Computed values

Ag2Nb2S5 (space group P-3m1) / r²SCAN+rVV10 / magnetization M 0.0 μB per atom
titanium iron carbide Ti3FeC4 (space group Cmmm) / DFT-r2SCAN / magnetization M 0.0 μB per atom
Sc2Au4ZnAl (space group Pmma) / DFT-r2SCAN / magnetization M 0.0 μB per atom
cadmium gallium zirconium oxide CdGa2ZrO6 (space group C2/c) / DFT-r2SCAN / magnetization M 0.0 μB per atom